Computed values

Crystal; Symmetry; Method; Calculated direct band gap [eV]
KLiTe; P4/nmm; mBJ; 3.891